ωB97X-D3(BJ) gives the reactant-complex minimum on the gas-phase potential energy surface for the protolysis RhCl(PF3)2 + CH3CH(CH3)OH → Rh(CH3CH(CH3)O)(PF3)2 + HCl (singlet spin state) an entropy with respect to the infinitely separated reactants (298 K, 1 bar) of -183.5 J/(mol K) and a Hirshfeld fragment charge (first reactant) of -0.17 e. LAK on r2SCAN geometries gives an O atom (bonded to 2 In and 2 Ga; 3.95 Å from the defect) at interstitial H (charge -1; as a hydroxyl; nearest metals Ga at 2.4 Å, In at 2.6 Å, Ga at 2.7 Å, Ga at 2.8 Å and Ga at 3.1 Å) in amorphous indium-gallium oxide (1:2 In:Ga) (remark: such values missed their lab check; a learned potential made the glass; metals trap two of the electrons, and in HSE06 such forms are almost never as stable as charge +1; includes a lasting rearrangement of the glass) a ¹⁷O NMR quadrupolar coupling parameter C_Q of -1.40 MHz. r²SCAN gives a Si monovacancy near the SiO2/Si(001) interface (model 3) (interface 1, 7.6 Å deep in Si, site with Si coordination number 4, μe at the VBM of Si, Si as the atomic reservoir) (remark: one site in one model; not checked against measurements) a defect formation energy E_f for q = +2 of 4.20 eV, a defect formation energy E_f for q = +1 of 3.83 eV, a defect formation energy E_f for q = 0 of 3.89 eV, a defect formation energy E_f for q = -1 of 4.30 eV and a defect formation energy E_f for q = -2 of 5.04 eV. r2SCAN ΔSCF on r2SCAN+rVV10 geometries gives a C atom (in a molecule with no bond to the surface; bonded to 4 C) of intact adsorbed dicobalt hexacarbonyl tert-butylacetylene on α-cristobalite SiO2(101) with 4.9 single silanols per nm² (coverage 0.61 per nm²) (remark: not checked against measurements) a core-level C 1s binding-energy shift (relative to C bonded to 4 C in gaseous CCTBA) of -0.46 eV, an initial-state part of the C 1s shift (relative to C bonded to 4 C in gaseous CCTBA) of 0.03 eV and a final-state (screening) part of the C 1s shift (relative to C bonded to 4 C in gaseous CCTBA) of -0.49 eV. HISS predicts that an Al self-interstitial (Al_i) in wurtzite aluminium nitride (net magnetization 1 μB (q = +2), 0 μB (q = +1)) (remark: one charge is never the lowest (negative U); such values missed their lab check) has a ΔE_rel at q = +2, initial geometry q = +1 of 1.39 eV, a Huang-Rhys parameter for charge state +2, from the relaxed geometry of charge state +1 of 39, an effective vibrational energy ħΩ of the charge +2 state along the +2/+1 configuration coordinate of 32 meV, a ΔE_rel at q = +1, initial geometry q = +2 of 1.38 eV, a Huang-Rhys parameter for charge state +1, from the relaxed geometry of charge state +2 of 39 and an effective vibrational energy ħΩ of the charge +1 state along the +2/+1 configuration coordinate of 32 meV. r2SCAN+rVV10 gives the band of the antisymmetric Si-H stretch of SiH3 bonded to Ge (2 modes per cell) at the reacting site after the step SiH4(g) → SiH3* + H* (at the two atoms of one dimer (bare Ge and bare Ge)) on otherwise Cl-covered Ge(001)-2×1 (2.6 nm² cell) (remark: the product may have lower forms) a harmonic wavenumber of the lowest mode in the band of 2252 cm^-1 and a harmonic frequency ω of the band's highest-frequency mode of 2263 cm^-1. r²SCAN gives a hafnium–oxygen divacancy (V_Hf–V_O) in m-hafnium(IV) oxide (3-fold Hf-coordinated O site, mean distance 2.08 Å, total magnetic moment 1 μB for q = -1 and 0 μB for q = -2) (remark: one charge is never the lowest (negative U); from an extrapolated curve; such values missed their lab check) a ΔE_rel at q = -1, initial geometry q = -2 of 1.06 eV and a Huang-Rhys parameter for charge state -1, from the relaxed geometry of charge state -2 of 33. DD-r2SCAN predicts that N on O's site in HfZrO4 in Pc (on the O site with 1 Hf + 2 Zr neighbours at a mean 2.11 Å, net spin 0 μB at charge +3 and 1 μB at charge +2, in a metastable form at charge +2) (remark: it has rearranged away from the named sites; a lower electronic state was found; the carrier changes its orbital on the way; one vibration describes it poorly; the host also self-traps holes; such barriers missed their lab check, and real ones can be far lower) has a height of the crossing point above the initial-state minimum in the configuration coordinate diagram, hole capture at q = +2 of 0.11 eV and an activation barrier for capture of a hole at charge +2, Marcus model of 0.11 eV. r2SCAN+rVV10 predicts that the reaction P (adatom) + Sb (top layer) → P (top layer) + Sb (adatom) (incorporation of an adatom) on GaSb(110) surface without adsorbates (cell cross-section 1.58 nm² parallel to the surface) (remark: not checked against measurements; includes a rearrangement of the surface) has a ΔE of incorporation (negative = energetically favorable) of -0.41 eV. binary-encounter-Bethe (BEB) theory on G0W0 levels//ωB97X-D3(BJ) predicts that gaseous InCl(NMe2)2 (name: chlorobis(dimethylamido)indium) (remark: not checked against measurements) has an electron-impact total ionization cross section (TICS) at 70 eV of 24.9 Å², an electron-impact total ionization cross section (TICS) at 100 eV of 24.3 Å², an electron-impact total ionization cross section (TICS) at 200 eV of 19.4 Å², an electron-impact total ionization cross section (TICS) at 500 eV of 11.5 Å² and an electron-impact total ionization cross section (TICS) at 1000 eV of 7.02 Å². PBEsol predicts that the band of the umbrella of CH3 bonded to C (3 modes per cell) at the reacting site after the step Si-H* + Hf(NEtMe)4 → Si-Hf(NEtMe)3* + HNEtMe on H-terminated Si0.5Ge0.5(100)-(2×1) (one H per dimer atom) (cell covering 1.2 square nanometres) (remark: not checked against measurements; one random arrangement of the alloy; the product may have lower forms) has an absolute IR intensity A per cell (E-field perpendicular to the surface) of 4.4 km/mol. HSE06 predicts that an Ir-for-Zr substitution (Ir_Zr) in m-zirconium(IV) oxide (net magnetization 1 μB (q = -2), 0 μB (q = -3)) (remark: one charge is never the lowest (negative U); such barriers missed their lab check, and real ones can be far lower) has a classical barrier for electron capture at charge state -2 (configuration-coordinate diagram) of 0.06 eV and a ΔEb for e⁻ capture (Marcus), initial charge state -2 of 0.07 eV. r2SCAN ΔSCF on r2SCAN+rVV10 geometries gives a surface Si atom (bonded to 4 Ni and Si, and to Hf of the adsorbate; 0.2 Å above the adsorbate-free surface's top heavy atom) beside intact adsorbed Hf(NMe2)4 on clean NiSi(010) surface (indexed in Pnma with b as the shortest axis) (surface concentration Γ = 0.44 nm⁻²) (remark: its lab check passed, but had no case like this; the thin slab distorts; the surface is metastable, as it has a lower form; partly dissociated, with a bond stretched by over 18%) a Si 2p3/2 core-level binding energy relative to EF (calibrated against one experimental peak) of 98.62 eV, a Si 2p3/2 core-level shift with respect to the substrate line of -0.94 eV, a Si 2p3/2 XPS shift due to initial-state effects, measured from the substrate's own peak of -0.81 eV and a final-state contribution to the Si 2p3/2 core-level shift relative to the substrate peak of -0.13 eV. LAK on r2SCAN geometries predicts that an H on metal at an O vacancy holding two H (charge +2) in amorphous gallium-zinc oxide (2:1 Ga:Zn) (remark: such values missed their lab check, which had only other elements; a learned potential made the glass; some sites include a lasting rearrangement of the glass) has an unsigned quadrupolar coupling C_Q of the ²H nucleus, average of 8 sites of 0.077 MHz, a min. absolute ²H QCC (C_Q, 8 sites) of 0.059 MHz, a magnitude of the ²H NQCC C_Q, highest of 8 sites of 0.096 MHz, a spread (1 s.d.) in the absolute value of the nuclear quadrupole coupling constant C_Q of ²H among 8 sites of 0.013 MHz, a size of the quadrupole coupling C_Q of ²H, mean over the 4 sites where it's bonded to 2 Ga of 0.070 MHz and a size of the quadrupole coupling C_Q of ²H, mean over the 4 sites where it's bonded to 1 Ga and 1 Zn of 0.084 MHz. TASK gives Si-site P complexed with H in the vicinity of the Si(001)–HfSiO4 interface (3.2 Å beneath the top (001) surface of Si in contact with HfSiO4, interface 1) (remark: one site in one model; one charge is only metastable; its depth differs with its charge; the same calculation in HSE06 missed its lab check) an E(+1/0) − EV, with EV of Si of -0.47 eV. r²SCAN predicts that an O atom (bonded to 2 In and 1 Ga; 1.61 Å from the defect) at interstitial H (charge +1; as a hydroxyl; nearest metals In at 2.6 Å, Zn at 2.7 Å, In at 2.7 Å, Ga at 2.7 Å and In at 3.0 Å) in amorphous mixed oxide of indium, gallium and zinc in the atomic proportions 2:1:2 (remark: not checked against measurements; a learned potential made the glass; without the cell's charged background, about 0.2 eV higher per unit of positive charge; with the core hole its sign may differ) has an initial-state oxygen 1s core-electron binding energy minus its mean value in the film without defects of -0.02 eV and an initial-state O 1s core-level shift (CLS) from the same atom's binding energy in the pristine structure of 0.33 eV. r2SCAN+rVV10 predicts that a free-standing (001) film of 10 cation layers cut from rutile (P42/mnm) SnO2 (with 1 HF taken up on each face per 23 Å² cell) (remark: not checked against measurements) has a specific surface energy (mean of both faces, relative to the crystal and free HF at 0 K) of 0.7 J/m2, a ΔE vs. bulk rutile (P42/mnm) + free HF at 0 K of 198.6 meV per cation and an E_ads per HF on the clean slab (negative if exothermic) of -2.307 eV. B3LYP-D4/C-PCM gives the aqueous reaction of H3PO4 with GeF3-NH2 (a model cluster for the oxidised surface of germanium nitride) that breaks the Ge–N bond (3 extra explicit H2O, [etchant] = 1 M, associative pathway) (remark: this method missed its lab check) a rise in G at 25 °C evaluated between the same two points as the ωB97M-V barrier of 88.9 kJ/mol. HSE06 on r2SCAN geometries predicts that an O atom (bonded to 4 Zn; 3.90 Å from the defect) at an O vacancy holding one H (charge +1; as H on metal; the missing O was bonded to 1 In and 3 Zn; nearest metals In at 1.8 Å, Zn at 2.1 Å, Zn at 2.2 Å, Zn at 2.2 Å and In at 3.3 Å) in amorphous indium-zinc oxide (1:3 In:Zn) (remark: such values missed their lab check; a learned potential made the glass) has a ¹⁷O NMR quadrupolar coupling parameter C_Q of 3.57 MHz. optB86b-vdW on r2SCAN geometries predicts that a Co-for-Zr substitution (Co_Zr) in zirconium disilicide (ZrSi2) in Cmcm (rich limits from the elemental reference phases or the onset of spontaneous vacancy formation, neglecting secondary compound phases) (remark: not checked against measurements) has a defect formation energy of dissolved Co, Zr-rich chemical potentials, bulk Co reference of 2.89 eV and a defect formation energy of dissolved Co, Si-rich chemical potentials, bulk Co reference of 0.88 eV. r2SCAN+rVV10 on rescaled r2SCAN geometries gives Cl_i migration in Nb4N3 in I4/mmm (via a kick-out step in which Cl replaces a lattice N atom) (remark: not checked against measurements; the small cell strains the saddle, raising its energy; a lower path may have been missed) a migration barrier for 3D diffusion without ZPE correction of 4.19 eV and a 3D diffusion barrier with r2SCAN zero-point correction of 4.19 eV. r2SCAN+rVV10 gives a free-standing (-111) slab of monoclinic (P21/c) ZrO2 with 6 cation layers (clean surfaces, 2 Sm substituting for Zr and 1 O vacancy per 44 Å² cell, dopants in the central layers) (remark: not checked against measurements) a mean CN_eff(Sm) of 6.65, a mean Sm bond distance of 2.330 angstrom, a mean net atomic charge of Sm from Bader analysis of 2.14 e, a Sm–Sm NN distance of 3.65 angstrom, a shortest Sm–V_O distance of 1.85 angstrom and an average change in bond vectors far from the dopants of 0.07 angstrom. r²SCAN predicts that substitutional Zn on the W site in amorphous WSi2 (averaged over sites) (remark: not checked against measurements; a learned potential made the glass; sites were chosen for an easy hop of the host's atom) has an activation barrier for a jump into an adjacent vacant W site of 0.68 eV. rev-vdW-DF2 predicts that the reaction Ir(MeCp)(chd)* → Ir(chd)* + (MeCp)* on Ir(111) precovered with 5.6 CO per nm² (1.61 nm² cell, chd: 1,3-cyclohexadiene) (remark: DFT didn't follow the whole path) has a transition-state Ir–C bond length for the bond being broken of 2.14 angstrom, a magnitude of the TS imaginary frequency with the slab atoms held fixed of 81 cm^-1, a Bader charge on the adsorbate in the transition state (net) of 0.63 e and a ZPE correction to the forward barrier of -0.03 eV. r2SCAN ΔSCF on r2SCAN+rVV10 geometries predicts that a surface Ga atom (bonded to 5 O; 4.4 Å below the adsorbate-free surface's top heavy atom) beside intact adsorbed Pt(MeCp)Me3 on amorphous InGaZnO4 with 6.9 OH per nm² (coverage 0.86 per nm²) (remark: its lab check passed, but had no case like this; one small patch, and a learned potential made the glass; the surface is metastable, as it has a lower form; partly dissociated, with a bond stretched by over 18%; a bond of the surface opens) has a Ga 2p3/2 core-level shift with respect to the substrate line of 0.30 eV, a Ga 2p3/2 XPS shift due to initial-state effects, measured from the substrate's own peak of 0.16 eV and a final-state contribution to the Ga 2p3/2 core-level shift relative to the substrate peak of 0.14 eV. G0W0@ωB97X-D3(BJ)//ωB97X-D3(BJ) gives gaseous FeCpCl(CO)2 (name: dicarbonylchloro(cyclopentadienyl)iron) (remark: not checked against measurements) an ionisation energy of occupied level 13, counted from the highest, degenerate levels grouped of 16.2 eV, an ionisation energy of occupied level 14, counted from the highest, degenerate levels grouped of 16.5 eV, an ionisation energy of occupied level 15, counted from the highest, degenerate levels grouped of 18.4 eV, an ionisation energy of occupied level 16, counted from the highest, degenerate levels grouped of 18.8 eV, an ionisation energy of occupied level 17, counted from the highest, degenerate levels grouped of 19.0 eV and an ionisation energy of occupied level 18, counted from the highest, degenerate levels grouped of 19.4 eV. CCSD(T)//ωB97X-D3(BJ) predicts that the vapor-phase conversion of SiH3I and AlH3 into SiH4 and AlH2I by exchange of ligands (remark: not checked against measurements; its basis overbinds saddles with such heavy atoms, so the barrier is probably too low) has an activation enthalpy ΔH‡ at 298 K for the singlet pathway from isolated reactants of 8.8 kJ/mol. HSE06 + one-dimensional multiphonon theory predicts that a defect pair of an Al-for-Si substitution and a N monovacancy (Al_Si–V_N) in β-trisilicon tetranitride (3-fold Si-coordinated N site, mean distance 1.74 Å, total magnetic moment 1 μB for q = -1 and 0 μB for q = -2) (remark: the pair isn't bound at some charges; other routes probably dominate; such values missed their lab check badly, and real capture can be far faster) has a direct multiphonon electron capture cross-section at 300 K, charge state -1 of 4e-22 cm², a direct multiphonon electron capture cross-section at 150 K, charge state -1 of 3.5e-23 cm², a direct multiphonon electron capture cross-section at 450 K, charge state -1 of 1.8e-21 cm², a direct multiphonon electron capture coefficient at 300 K for the defect in charge state -1 of 5.5e-15 cm³/s and a local Arrhenius activation energy of the electron-capture cross-section σn at about 300 K, trap charge -1 before capture of 0.09 eV. r²SCAN predicts that an extra W atom in porous organosilicate glass (SiCOH) with two methyl groups to three Si (charge +2, Fermi level at mid-gap, mean over cells' lowest sites) (remark: not checked against measurements; the glass is a bond-switching model) has a dissolution energy relative to bulk W of 7.63 eV and a solution energy relative to a free tungsten atom of -0.30 eV. HSE06 on r2SCAN geometries predicts that a Ga atom (bonded to 4 O; 1.38 Å from the defect) at an O vacancy (charge +2; the missing O was bonded to 3 Ga; nearest metals Ga at 1.4 Å, Ga at 2.2 Å, Ga at 2.4 Å, Ga at 3.4 Å and Ga at 3.5 Å) in amorphous indium-gallium oxide (1:5 In:Ga) (remark: such values missed their lab check; a learned potential made the glass; the structure isn't a minimum in HSE06; includes a lasting rearrangement of the glass) has a ⁷¹Ga C_Q of -15.0 MHz. rev-vdW-DF2 gives Mn_2 on clean InP(110) (most favorable adsorption geometry found, cluster unreacted with the surface) (remark: the same calculation in r2SCAN+rVV10 missed its lab check; an atom lies within the surface; a much lower form may have been missed; rests on an intact structure that is metastable against reacting with the surface; the heaped form may be barely stable, or a saddle) an average energy per atom needed to remove all atoms of the cluster from the surface to vacuum as free atoms of 2.71 eV. r²SCAN gives ruthenium monosilicide (RuSi) in Pm-3m (sheared along [11-1] on (123), cell otherwise free to relax) a Cauchy shear stress τ under 1.4% shear deformation of 1.80 GPa, a Cauchy shear stress τ under 3.5% shear deformation of 4.66 GPa, a Cauchy shear stress τ under 7% shear deformation of 9.40 GPa and a Cauchy shear stress τ under 10.5% shear deformation of 13.6 GPa.